First-principles data

With PET-OMat-S (machine-learned potential), we obtain for Cd3AlPd12 in No. 229 a bulk modulus B_0 of 138 GPa. Calculations on Cr2V5Ta in No. 139 with GGA-PBEsol yield a bulk modulus B_0 of 213 GPa. With PET-OMat-S (machine-learned potential), we obtain for Bi2V3Hf in No. 63 a bulk modulus B_0 of 75 GPa. With GGA-PBEsol, we obtain for Sc5SiSeS3 in No. 8 a bulk modulus B_0 of 98 GPa. Calculations on Pb4Zr3TiO12 (PZT 75/25) in No. 8 with GGA-PBEsol yield a bulk modulus B_0 of 125 GPa. Calculations on ZnBeGe2As4 in No. 82 with PET-MAD-S 1.6 (machine-learned potential) yield a bulk modulus B_0 of 68 GPa. With r²SCAN, we obtain for Cu3NiCo3 in No. 44 a bulk modulus B_0 of 189 GPa. Calculations on In2NiPt3La2 in No. 156 with GGA-PBEsol yield a bulk modulus B_0 of 99 GPa.